Formula & Symmetry & Theory & Result \\
\hline
CePrBr$_5$ & No. 11 & r²SCAN+rVV10 & density of states effective mass for electrons 5.9 m_0; CB effective density of states at 300 K 3.6e+20 per cm³; E(next same-spin CB) − E(lowest CB) 0.00 eV; energy offset to the CBM of the other spin channel 0.02 eV; hole effective mass 4.0 m_0; hole density-of-states effective mass 3.2 m_0 \\
K$_3$NdV$_2$O$_8$ & No. 11 & r²SCAN shifted to the HSE06 gap & static refractive index n(0) 1.85; electronic contribution to the dielectric constant 3.43; n(589 nm) 1.89; long-wavelength Δn 0.019; birefringence at 589 nm 0.020; Abbe no. 31 \\
Cr$_2$TaS$_6$ & No. 12 & r²SCAN+rVV10 & cell volume per atom 19.1 A^3/atom \\
La$_2$Au$_3$Ga & No. 44 & DFT (r2SCAN) & unscreened Drude plasma frequency ħω_p 3.62 eV; minimum Drude plasma frequency over polarization directions 3.44 eV; lowest plasmon energy 11.34 eV; quasi-static Q$_{LSPR}$ (−ε$_1$/ε$_2$) at 633 nm 0.20; α$_s$ (opaque sample) 41 %; T$_{lum}$ (film thickness 10 nm) 37 % \\
Ga2TeSeS & Cc & r²SCAN+rVV10 & elastic stiffness C11 48.4 GPa; elastic stiffness C12 28.6 GPa; elastic stiffness C13 7.5 GPa; elastic stiffness C22 81.9 GPa; elastic stiffness C23 13.6 GPa; elastic stiffness C33 91.1 GPa \\
Cs$_2$TlCuBr$_4$ & No. 63 & r²SCAN+rVV10 & main component V$_{zz}$ of the EFG tensor at Cs -7.01 ×10²¹ V/m²; EFG asymmetry parameter η at the Cs site 0.28; absolute value of the nuclear quadrupole coupling constant of cesium 0.581 MHz; highest pure quadrupole resonance frequency of cesium 0.124 MHz; main component V$_{zz}$ of the EFG tensor at Tl -4.10 ×10²¹ V/m²; EFG asymmetry parameter η at the Tl site 0.32 \\
GaPSe$_4$ & No. 20 & r²SCAN+rVV10 shifted to the HSE06 gap & static refractive index n(0) 2.72; electronic contribution to the dielectric constant 7.39; n(589 nm) 3.01; long-wavelength Δn 0.084; birefringence at 589 nm 0.129; optical absorption edge at 1 μm⁻¹ (direct transitions only) 2.48 eV \\
CoSb$_2$Se$_4$ & No. 12 & r²SCAN+rVV10 & b-axis electron effective mass 9.1 m_0; electron effective mass at 14° from [101] 20 m_0; m$_e$* along [10−1] 31 m_0 \\
Hf$_4$Ir$_2$Cu$_3$ & No. 164 & DFT (r2SCAN) & formation enthalpy -0.49 eV atom⁻¹ \\
C$_{15}$H$_{10}$BF$_2$N$_3$O$_2$ & No. 2 & r²SCAN+rVV10 & formation enthalpy -0.28 eV atom⁻¹ \\
RbTlI2 & P4/mmm & r²SCAN+rVV10 & main component V$_{zz}$ of the EFG tensor at Rb 0.27 ×10²¹ V/m²; EFG asymmetry parameter η at the Rb site 0.00; absolute value of the nuclear quadrupole coupling constant of rubidium 0.885 MHz; highest pure quadrupole resonance frequency of rubidium 0.442 MHz; main component V$_{zz}$ of the EFG tensor at Tl 0.01 ×10²¹ V/m²; EFG asymmetry parameter η at the Tl site 0.00 \\
CuCoMn4S8 & F-43m & DFT (r2SCAN) & net magnetic moment μ 0.86 μB/atom \\
RbNaAsS$_3$ & No. 12 & r²SCAN+rVV10 & electron effective mass at 10° from [101] 0.47 m_0; b-axis electron effective mass 0.60 m_0; electron effective mass at 9° from [10−1] 3.3 m_0 \\
TiMnC & No. 189 & DFT (r2SCAN) & bulk modulus B$_0$ 299 GPa \\
Cs$_5$H$_3$At$_2$ & No. 12 & r²SCAN+rVV10 & formation energy relative to the convex hull 37 meV/atom; crystal density 4.23 g/cm^3; formation energy E$_f$ calculated with spin–orbit coupling (SOC) -0.745 eV atom⁻¹ \\
Th$_6$TcIn$_2$ & No. 189 & DFT (r2SCAN) & width of the photon-energy range with hyperbolic dispersion 0.00 eV; mean imaginary part of the interband dielectric function from 800 to 2500 nm 69 \\